Simulation summary

At the PBEsol level, F at the Σ13 (31-40)[0001] symmetric tilt grain boundary in hcp Ru (one solute per 0.83 nm² of boundary area) (remark: the same calculation in r2SCAN missed its lab check) shows an impurity segregation energy from substitutional solution in bulk ruthenium, energetically most favourable site (negative if bound) of -1.90 eV.